First-principles data

Compound; Space group; Functional; Result
PbGeO3; R-3; r²SCAN; "hydrogenic acceptor binding energy 235.5 meV; acceptor Bohr radius 3.7 angstrom; shallow-donor binding energy in the hydrogenic effective-mass approximation 231.2 meV; donor Bohr radius 3.7 angstrom; total (electronic + ionic) dielectric constant ε0 for screening of a point charge 8.6"
LiZnGaSi3S3; Pmc21; HSE06; calculated electronic band gap 1.1 eV